When the band of the O-H stretch of weakly hydrogen-bonded OH bonded to Si (one mode per cell) at the reacting site after the step O-H* + HfCl4 → O-HfCl3* + HCl on SiO₂(101) (α-cristobalite) terminated by 2.4 OH and 2.4 trimethylsilyloxy groups per nm² (1.6 nm² cell) is calculated with rev-vdW-DF2 (remark: not checked against measurements; one of several forms of this termination; the product may have lower forms), the out-of-plane IR intensity per cell is 14 km/mol.